compound & space group & case & functional & result \\
\hline
K2GeClBr3 & Immm & - & DFT-PBEsol & energy of formation -1.40 eV per atom \\
Sn2F3Br & Cmcm & using the Sn2F3I cell parameters & SOGGA & calculated smallest direct gap 2.870 eV \\